## rhombohedral BaNiSe₂O₈ (R3̄, rhombohedral)
LDA results
calculated E_gap: 1.29 eV